Simulation summary

[LDA] PdNiCu2 (space group R-3m), (11-20) surface, 7.8 Å film (remark: doubtful: it includes the strain energy of another functional's geometry): surface energy per unit area = 2.18 J/m^2
[PBEsol] (110)-oriented Ga4 Rh1 Sc5 surface (space group P4/mmm), 9.3 Å thin film: surface energy per unit area = 1.41 J/m^2